formula; space group; case; functional; remark; result
MgO; Fm-3m; Pb on Mg's site, neutral, 1e20 defects/cm³; PBEsol (partly with r2SCAN force constants) + T-matrix and Boltzmann transport; the same calculation in r2SCAN missed its lab check; "reduction in lattice thermal conductivity at room temperature 37 %; excess thermal resistivity at room temperature 11 m K/kW"
amorphous mixed oxide of indium, gallium and zinc in the atomic proportions 10:1:1; -; In atom (bonded to 6 O at 2.12 to 2.41 Å), defect-free, quenched sample 3; r2SCAN with semicore states; "such values missed their lab check, which had only other elements; a learned potential made the glass"; ¹¹⁵In C_Q -246 MHz
surface-hydroxylated m-ZrO2(001) (7.5 OH_br/nm²); -; "Cl atom (in Cl3Hf; bonded to Hf; one of 2 alike) of the adsorbed product of the step O-H* + HfCl4 → O-HfCl3* + HCl, coverage 0.93 per nm²"; r2SCAN+rVV10; the product may have lower forms; "bond length d(Cl-Hf) 2.39 Å; height h above the top non-H atom of the adsorbate-free slab 2.8 Å"
gas-phase reaction Ir(C5Me5)(chd) + H2 → IrH(chd) + C5Me5H; -; chd: 1,3-cyclohexadiene; PBE0-D3(BJ); -; "magnitude of the imaginary vibrational frequency at the first-order saddle point 609 cm⁻¹; r_TS(H-H, breaking) 1.762 Å; TS Ir-C bond distance (cleaving bond) 2.527 Å; TS C-H bond distance (bond being made) 1.682 Å; TS Ir-H bond distance (bond being made) 1.591 Å"
the gas-phase dissociation Nb(SH)4⁻ → Nb(SH)3 + SH⁻; -; -; ωB97M-V//ωB97X-D3(BJ); "not checked against measurements; a ground state's spin is unsure"; E_diss at 0 K 3.11 eV
amorphous In-Ga-Zn oxide (In:Ga:Zn = 5:1:3); -; "O atom (bonded to 1 In and 2 Zn; 3.34 Å from the defect) at an O vacancy holding one H (charge -1; as H on metal; the missing O was bonded to 1 Ga and 2 Zn; nearest metals In at 1.6 Å, In at 1.8 Å, Zn at 1.9 Å, Zn at 3.5 Å and In at 3.6 Å)"; r2SCAN; "not checked against measurements; a learned potential made the glass; it may ionize in a larger cell; metals trap two of the electrons, and in HSE06 such forms are almost never as stable as charge +1; without the cell's charged background, about 0.2 eV higher per unit of positive charge; with the core hole its sign may differ"; "initial-state oxygen 1s core-electron binding energy minus its mean value in the film without defects -0.66 eV; initial-state O 1s core-level shift (CLS) from the same atom's binding energy in the pristine structure -0.08 eV"
Al adatom overlayer on Co(0001); -; 0.85 nm² cell; r2SCAN+rVV10//rev-vdW-DF2; "not checked against measurements; lies above a mixture of thinner and denser layers in rev-vdW-DF2"; average formation energy per adsorbate with respect to solid Al, 4.7 adsorbates/nm² -0.39 eV
bare Ru(0001); -; "reaction [C4H10O3P]H* + HfCl4 → [C4H10O3P]HfCl3* + HCl at a full inhibitor layer of butylphosphonic acid (bound by BuPO3H2 → PC4H10O3* + ½ H2; 5.7 per nm²), less one molecule per cell,, 1.57 nm² cell"; rev-vdW-DF2//r2SCAN+rVV10; "not checked against measurements; the reference layer relaxed to a lower form; the top may be a constrained point on the way into the layer"; transition-state energy referenced to the reactants at infinite separation 1.64 eV
atomic Br adsorbed on bare anatase TiO2(101); -; coverage 0.86 per nm²; r2SCAN+rVV10; not checked against measurements; "binding energy to the surface (negative if bound) -0.57 eV; binding energy relative to ½ Br2 (negative = more stable than ½ Br2) 0.60 eV"
bilayer of a-ZrO2 on top of a-Al2O3; -; "Zr atom (bonded to 5 O at 1.97 to 2.26 Å and 1 H at 1.97 Å; bonded to the added H; 0.9 Å into the amorphous ZrO2 from the interface) at interstitial H (charge -1; 0.1 Å into the amorphous Al2O3 from the interface) in a stack"; PBEsol ΔSCF on HSE06 geometries; "atoms' shifts narrowly missed their lab check; one small model of the interface"; "Zr 3d CLS vs. mean BE inside defect-free a-ZrO2 -0.37 eV; initial-state component of the Zr 3d binding-energy shift, referenced to the average peak position inside the pristine a-ZrO2 -0.43 eV; Zr 3d final-state shift, referenced to the mean peak position in the interior of the pristine amorphous ZrO2 0.06 eV"
the gas-phase dissociative electron attachment e⁻ + C6F14 → CF3CF2CFCF2CF2CF3⁻ + F; -; parent molecule: perfluorohexane; PBE0-D3(BJ)//ωB97X-D3(BJ); not checked against measurements; 0 K thermochemical limit for the reaction 1.97 eV
a-Ga-Zn-O (cation ratio Ga:Zn = 1:2); -; "O vacancy (charge +1; the missing O was bonded to 2 Ga and 1 Zn; nearest metals Ga at 1.7 Å, Zn at 1.9 Å, Zn at 2.5 Å, Ga at 3.2 Å and Zn at 3.6 Å)"; LAK on r2SCAN geometries; "not checked against measurements; a learned potential made the glass; this form is never the stable one in HSE06"; "standard deviation σ of the entire In, Ga and H hyperfine pattern in ESR 56.3 mT; rms width of the whole ESR spectrum from In, Ga and H hyperfine coupling with the dominant nucleus omitted 1.5 mT; fractional spin participation ratio in a supercell of approximately 160 atoms 0.054"
bare Rh(111) slab; -; C atom (bonded to H and 2 C, and to 2 Rh of the surface) of intact adsorbed Ru(EtCp)2, coverage 1.01 per nm²; r2SCAN ΔSCF on r2SCAN+rVV10 geometries; "not checked against measurements; partly dissociated, with a bond stretched by over 18%"; "ΔE_B(C 1s) after adding the work function Φ of the adsorbate-free surface, relative to C bound to H, 2 C and Ru in gaseous (EtCp)2Ru (1.43, 1.43 and 2.18 Å from its non-H neighbors) -0.31 eV; initial-state part of the C 1s shift (relative to C bonded to H, 2 C and Ru in gaseous Ru(EtCp)2, 1.43, 1.43 and 2.18 Å from its heavy neighbours, after adding the adsorbate-free surface's work function) 2.29 eV; final-state (screening) part of the C 1s shift (relative to C bonded to H, 2 C and Ru in gaseous Ru(EtCp)2, 1.43, 1.43 and 2.18 Å from its heavy neighbours, after adding the adsorbate-free surface's work function) -2.60 eV"
cubic Li2MgIn; Fm-3m, No. 225; r2SCAN structure; r2SCAN + SOC + Boltzmann transport with a constant mean free path; the same calculation in r2SCAN missed its lab check; ordinary R_H at 295 K (low-field limit, negative if electron-like) 1.19 ×10⁻¹⁰ m³/C
Pb2ZrTiO6; R3m; interstitial Ta; r2SCAN with HSE06 band edges; "a lower state may be missing; the guest may have taken a host atom's site; an unsure finite-size correction"; "zero-phonon line (ZPL) for hole capture at q = +4 2.44 eV; lattice reorganization energy λ (h⁺ capture, initial q = +4) 0.63 eV; average phonon energy for hole capture in charge state +4 52 meV; lower bound on the HR factor for hole capture at charge +4 12.1; classical barrier height E_b for nonradiative h⁺ capture at q = +4 1.30 eV; full width at half maximum of the emission band at room temperature for hole capture at charge +4 0.49 eV"
model SiOCH: methylated a-SiO2, 2.8 Si-CH3 nm⁻², 1.4 OH nm⁻²; -; "reaction Ru(chd)(CO)3 → Ru(chd)(CO)2* + CO (Ru(chd)(CO)3 = tricarbonyl(1,3-cyclohexadiene)ruthenium) at a full inhibitor layer of acetic acid (bound by AcOH + OH* → C2H3O2* + H2O; 0.7 per nm²), 1.45 nm² cell"; HSE06-D3(BJ)//r2SCAN+rVV10; "not checked against measurements; one patch of a glass that a learned potential made; the slab may have a lower form"; "E(adsorbed products) − E(separated reactants) 0.62 eV; overall reaction energy, separated reactants to separated products 0.88 eV"
TiSi2(001) (C54, bare) vs. SiO2 (amorphous, 4.1 OH/nm²); -; "initial uptake of MoCl5 after the inhibitor trimethoxy(propyl)silane (100 Pa; a layer with a one-molecule gap in each cell wherever it stays), precursor at 10 Pa"; transition-state theory on r2SCAN+rVV10 (no better than guessing on published processes); "this method missed its lab check on sticking probabilities; first steps on ideal surfaces, not a film's selectivity; one patch of a glass that a learned potential made; the slab has a lower form; this approach missed its lab check on selectivity; uptake on SiO2 may be too low; uptake on TiSi2(001) is rough"; "log10 of the uptake rate on TiSi2(001) over that on SiO2 at 250 °C 1.0; log10 of the uptake rate on TiSi2(001) over that on SiO2 at 400 °C 1.8; log10 of the uptake rate on TiSi2(001) over that on SiO2 at 550 °C 2.2"
wurtzite zinc monoxide; -; zinc monovacancy complexed with zinc-site magnesium, charge +1, spin 3/2, about Cs symmetry, nucleus: Zn with 4 O at 1.94 to 2.00 Å, 2.0 Å from the atom with the most spin, mean of 2 alike, the higher in isotropic coupling's size of 2 such; HSE06; the isotropic part lacks core polarization; "smallest-magnitude principal value of the ⁶⁷Zn hyperfine tensor -5.51 MHz; intermediate-magnitude principal value of the ⁶⁷Zn hyperfine tensor -5.98 MHz; largest-magnitude principal value of the ⁶⁷Zn hyperfine tensor -7.59 MHz"
amorphous Ta2O5 film surface with an areal OH density of 4.7/nm²; -; "reaction [C2H3O2]* + Ru(tmm)(CO)3 → [C2H3O2]Ru(tmm)(CO)2* + CO (Ru(tmm)(CO)3 = tricarbonyl(trimethylenemethane)ruthenium) at a full inhibitor layer of acetic acid (bound by AcOH + OH* → C2H3O2* + H2O; 3.9 per nm²), less one molecule per cell,, 1.27 nm² cell, gas at 10 Pa"; transition-state theory on rev-vdW-DF2//r2SCAN+rVV10; "not checked against measurements; from a constrained structure, not a true saddle; one patch of a glass that a learned potential made; the slab has a lower form; with estimated vibrations"; "log10 of the site-normalized net reaction rate in s⁻¹ at 150 °C, with competing channels neglected -11.3; log10 of the site-normalized net reaction rate in s⁻¹ at 250 °C, with competing channels neglected -9.4; log10 of the site-normalized net reaction rate in s⁻¹ at 350 °C, with competing channels neglected -8.0"
neutral Be atom interacting with a neutral W atom in vacuum; -; lowest electronic state found; scalar-relativistic r2SCAN; -; "energy gap between the two lowest electronic configurations found at 1.8 Å 0.15 eV; energy gap between the two lowest electronic configurations found at 2 Å 0.72 eV"
amorphous In-Zn oxide (In:Zn = 5:1); -; O atom (bonded to 4 In at 2.12 to 2.27 Å), defect-free, quenched sample 2; LAK on r2SCAN geometries; "such values missed their lab check; a learned potential made the glass"; oxygen-17 quadrupolar coupling C_Q -1.94 MHz
cubic Lu3TlC; Pm-3m, No. 221; r2SCAN structure; LAK; its Fermi surface is small, so slight doping could change this greatly; ρ₀λ product (constant mean free path approximation) 178 ×10⁻¹⁶ Ω m²
underdense amorphous InGaZnO4 of density 5.24 g/cm³; -; In atom (bonded to 5 O at 2.11 to 2.25 Å), defect-free, quenched sample 2; r2SCAN; "such values missed their lab check, which had only other elements; a learned potential made the glass; the sign means little, as η is near 1"; "¹¹⁵In C_Q 233 MHz; EFG tensor asymmetry 0.90"
product adduct in the gas-phase ligand-exchange reaction of NbF5 with SiH2Cl2 to give NbClF4 and SiH2ClF; -; singlet; r2SCAN-D4//ωB97X-D3(BJ); not checked against measurements; relative enthalpy at 298 K (vs. separated reactants) -43.6 kJ mol⁻¹
amorphous phosphosilicate with a 1:8 phosphorus-to-silicon atom ratio (represented by Si32P4O74); -; reaction Si-O + HF → Si-F + H-O of one molecule with one Si-O bond, at one 1.63 Å bond picked for a low transition state, with the attacked Si bonded to 4 O, and the leaving O to 2 Si at an angle of 127° to the bond; r2SCAN on r2SCAN+rVV10 geometries; "barely checked against measurements; the glass is a bond-switching model; probably about 0.2 eV too low, to judge by coupled cluster on molecules"; "reaction barrier measured from the free molecule and the empty glass 0.55 eV; activation energy E_a from the lowest-energy pre-reaction state at the bond 0.89 eV"
heterogeneous reaction WO2Cl2(gas) + 2 SiCl4(gas) + 7 H2(gas) → WSi2(solid) + 10 HCl(gas) + 2 H2O(gas); -; -; rev-vdW-DF2; this method missed its lab check, putting depositions too far uphill; "reaction energy (electronic) 5.74 eV; reaction Gibbs energy at 200 °C with all gaseous species at partial pressures of 1 bar 4.42 eV; reaction Gibbs energy at 300 °C with all gaseous species at partial pressures of 1 bar 4.06 eV; reaction Gibbs energy at 400 °C with all gaseous species at partial pressures of 1 bar 3.72 eV"
[BF3(H2O)]⁰(aq); -; tetrahedral, singlet; ωB97M-V/SMD//B3LYP-D4 with 12 explicit outer waters; -; net IAO charge on the outer-sphere waters 0.25 e
zinc-blende gallium monophosphide; F-43m, No. 216; gallium-site silicon complexed with phosphorus-site oxygen, in its lowest form at each charge; r2SCAN; not checked against measurements; "relaxation volume in charge state 0 -16.8 Å^3; minimum dE_f/dε over defect orientations for biaxial tensile strain in the (001) plane, charge state 0 17 meV/%; upper bound over defect orientations of the formation energy change per unit tensile biaxial strain in the (001) plane, defect charge 0 284 meV/%; lowest slope of formation energy vs. tensile strain among defect orientations, uniaxial stress along [110], charge 0 -12 meV/%; rate of change of the formation energy with uniaxial-stress tensile strain along [110], q = 0, highest value over orientations 161 meV/%"
gas-phase reaction GaH3(SMe2) → GaH3 + Me2S; -; -; CCSD(T)//PBE0-D3(BJ); -; bond dissociation energy at 298 K (as an enthalpy) 74.3 kJ mol⁻¹
CH3CCHC(CH3)O* dissociation into CH3C(CH)O* and CH3C* on the Al/Co-terminated CoAl(110) surface; -; -; RPBE//rev-vdW-DF2; not checked against measurements; surface reaction energy ΔE, each adsorbate in its own cell -0.81 eV
4H-carborundum; -; carbon-site fluorine complexed with carbon-site boron, 4H polytype, charge +2, Cs symmetry, local vibrational mode: the highest of 2, mainly a stretch of Si-B; r2SCAN; may lie within the host's longitudinal optical band; "ν_harm 992 cm⁻¹; mode wavenumber in the harmonic approximation (defect B as B-10 rather than B-11) 1025 cm⁻¹; harmonic vibrational frequency with silicon-30 substituted for silicon-28 at a site 1.84 Å from the defect's boron atom 988 cm⁻¹"
Ta-doped 2H-WS2 (P63/mmc) with 3.12% of W sites substituted (5.7×10²⁰ cm⁻³); -; bulk layered crystal, periodic array of neutral dopants, at the undoped r2SCAN+rVV10 lattice, no spin-orbit coupling; LAK on r2SCAN+rVV10 geometries; not checked against measurements; ratio of free-hole concentration to dopant concentration 1